Simulation summary

According to HSE06, trigonal K4(SeS)(CO3) in P3m1, trigonal has a computed lowest direct bandgap of 3.03 eV and a computed electronic band gap Eg with SOC included of 2.95 eV.

At the r²SCAN+rVV10 level, Gd2SnO5 in P212121 shows a computed lowest direct bandgap of 3.70 eV.